Computed values

Q: What does r2SCAN meta-GGA give for CaY$_{2}$O$_{4}$ (calcium yttrium oxide) (Pnma, No. 62) (at T = 300 K)?
A: The median v$_{g}$ (heat carriers, lowest-κ direction) is 2.4 km/s and the median phonon scattering time for heat-carrying modes in the direction of poorest heat conduction is 8.7 ps.

Q: What does r2SCAN meta-GGA give for Cu$_{7}$Si (copper silicide) (Fm$\bar{3}$m, No. 225)?
A: The TCR at 300 K is 0.38 % per K, the electrical resistivity at 77 K is 0.82 uOhm cm, the resistivity of a 8 nm nanowire along the most favorable of the three axes at 300 K is 22 uOhm cm, the 300 K current-weighted mean free path of conduction electrons is 20 nm, the Drude momentum relaxation time at 300 K is 20 fs and the Wiedemann–Franz electronic thermal conductivity at 300 K is 120 W/m·K.